DFT results

Within r²SCAN, an O atom (bonded to 1 In, 1 Ga and 2 Zn; 2.64 Å from the defect) at an O vacancy holding one H (charge +1; as H on metal; the missing O was bonded to 3 In and 1 Ga; nearest metals In at 2.1 Å, Ga at 2.2 Å, In at 2.3 Å, In at 2.7 Å and Zn at 3.0 Å) in a-In–Ga–Zn–O with cation ratio In:Ga:Zn = 4:1:1 (remark: not checked against measurements; a learned potential made the glass; without the cell's charged background, about 0.2 eV higher per unit of positive charge; with the core hole its sign may differ) is found to have an initial-state O 1s core-level binding energy shift relative to the O average in the defect-free film of 0.56 eV and an initial-state contribution to the O 1s binding energy shift, referenced to the same atom with no defect present of 0.34 eV.

Within harmonic transition-state theory on rev-vdW-DF2, the reaction CCHCHCHCCC* + O* → CCCHCHCCC* + OH* on the Mo(110) surface (remark: this method missed its lab check on barriers; the barrier may be far too high, as the path may not begin at the reactant's lowest pose) is found to have a log10 of the forward rate constant in s⁻¹ at 200 °C, per site at unit coverages of -5.3, a log10 of the forward rate constant in s⁻¹ at 300 °C, per site at unit coverages of -2.0, a log10 of the forward rate constant in s⁻¹ at 400 °C, per site at unit coverages of 0.2 and a log10 of the backward rate constant in site⁻¹ s⁻¹ at 300 °C and unit coverages of 3.2.

Cl diffusing interstitially in Al2Cu [I4/mcm] (HCl/H2 atmosphere with 1 bar of each gas, along the fastest direction [001], extrapolated from the dilute regime assuming no compound forms) was studied in r²SCAN+rVV10 + harmonic transition-state theory on rescaled r²SCAN geometries and vibrations (remark: not checked against measurements), where its common logarithm of the permeability coefficient in atoms per metre per second at 100 °C equals -26.0, its common logarithm of the permeability coefficient in atoms per metre per second at 400 °C equals -6.7 and its common logarithm of the permeability coefficient in atoms per metre per second at 800 °C equals 2.3.

orthorhombic Pca2_1 ZrO2:Sc (6.25% of cation sites) with compensating vacancies on 1.56% and additional uncompensated vacancies on 1.56% of the O sites (0 GPa, Zr30Sc2O62 quasirandom supercell, single configuration) was studied in DFT-LDA (remark: not checked against measurements), where its tr(ε^S)/3 (static, relative) equals 25.1, its ε∞ (mean) equals 5.70, its static dielectric constant along the long a axis at fixed strain equals 21.2, its static dielectric tensor component ε22 at constant strain equals 26.4 and its ε33^S (static, polar axis c) equals 27.8.

Within r²SCAN-D4//ωB97X-D3(BJ), the gas-phase dissociation GaMeBr2 → GaMeBr + Br (remark: not checked against measurements) is found to have a bond dissociation energy at 0 K of 3.76 eV.

An O atom (neighbours Ga at 1.83 Å (which has 4 O), Ga at 1.88 Å (3 O), In at 2.09 Å (5 O); 3.16 Å from the defect) at an O vacancy (charge +1; the missing O was bonded to 2 Ga and 2 Zn; nearest metals Ga at 1.7 Å, Zn at 2.1 Å, Zn at 2.3 Å, Ga at 2.6 Å and Zn at 3.5 Å) in a-InGaZnO4 (low density, 5.24 g/cc) was studied in LAK on r²SCAN geometries (remark: a learned potential made the glass; the structure isn't a minimum in HSE06; this form is never the stable one in HSE06), where its s contribution to the local spin moment in the PAW sphere equals 0.004 electrons and its p-orbital spin population in the atom's PAW sphere equals 0.043 electrons.

Interstitial Ti in beta-Si3N4 [P63/m] (charge 0, spin 1, about Ci symmetry, nucleus: Ti with 6 N at 2.44 to 2.46 Å and 6 Si at 2.71 to 2.81 Å, part of the defect and with the most spin) was studied in PBEsol on HSE06 geometries (remark: this charge is never the stable one), where its Voronoi spin population of the atom equals 1.505 electrons.

gaseous AlCl(OEt) (name: chloro(ethoxo)aluminium) was studied in B2GP-PLYP-D3(BJ)//ωB97X-D3(BJ) (remark: not checked against measurements), where its VIE equals 8.51 eV, its adiabatic ionization energy (AIE) equals 7.23 eV, its vertical first electron affinity equals 1.36 eV, its EA_ad equals 1.86 eV and its E(neutral) − E(anion) at the anion's equilibrium geometry equals 2.37 eV.